{"formula": "Cs2ErInBr6", "sg": "C2/c", "xc": "HSE06 under pressure (with r2SCAN+rVV10's cells and pressures)", "remark": "4f levels left out", "HSE06 volume deformation potential of the minimum direct band gap [eV]": 2.44}